First-principles data

With transition-state theory on optB88-vdW//r2SCAN+rVV10, we obtain for (ethylcyclopentadienyl)(pyrrolyl)ruthenium adsorbed on a full inhibitor layer of aniline (bound by aniline → C6H6N* + ½ H2; 1.9 per nm²), less one molecule per cell, on pristine Ru(0001) (1.57 nm² cell, gas at 10 Pa) (remark: not checked against measurements; with estimated vibrations) a log10 of the equilibrium fractional coverage by the intact molecule, ignoring reactions (250 °C) of 0.0. With transition-state theory on HSE06-D3(BJ)//r2SCAN+rVV10, we obtain for (cyclopentadienyl)tris(dimethylamido)hafnium adsorbed on a full inhibitor layer of butyl(dimethylamino)dimethylsilane (bound by SiMe2(nBu)(NMe2) + H* → SiC6H15* + C2H7N; 2.1 per nm²) on a-SiO2 slab with 4.1 surface OH per nm² (1.45 nm² cell, gas at 10 Pa) (remark: not checked against measurements; one patch of a glass that a learned potential made; the slab has a lower form; with estimated vibrations) a log10 of the equilibrium fractional coverage by the intact molecule, ignoring reactions (250 °C) of -8.1. With transition-state theory on r2SCAN+rVV10, we obtain for tricarbonyl(trimethylenemethane)ruthenium adsorbed on a full inhibitor layer of butanal (bound by butanal → C4H7O* + ½ H2; 5.6 per nm²) on bare TiN(100) (1.78 nm² cell, gas at 10 Pa) (remark: not checked against measurements; its electronic state is in doubt; with estimated vibrations) a log10 of the equilibrium fractional coverage by the intact molecule, ignoring reactions (250 °C) of -9.6. Calculations on NH3 adsorbed on a full inhibitor layer of aniline (bound by aniline → C6H6N* + ½ H2; 2.0 per nm²) on bare W(110) (1.48 nm² cell, gas at 10 Pa) with transition-state theory on r2SCAN+rVV10 (remark: this method missed its lab check on layers' densities and losses; the reference surface relaxed to a lower form) yield a log10 of the equilibrium fractional coverage by the intact molecule, ignoring reactions (250 °C) of -5.4.